{"formula": "MgZnTe2", "sg": "P-4m2, #115", "case": "(100) biaxial strain, ε = +0.5%", "xc": "LDA", "volume [Å³ per atom]": 29.5}
{"formula": "TaIr2In", "sg": "I4/mmm, #139", "xc": "r2SCAN", "remark": "doubtful", "Drude plasma energy (mean over directions) [eV]": 2.976, "Drude plasma energy (in the basal plane) [eV]": 1.990, "resistivity times mean free path, ρλ (mean over directions) [10⁻¹⁶ Ω m²]": 34.65, "resistivity times mean free path, ρλ (in the basal plane) [10⁻¹⁶ Ω m²]": 62.63}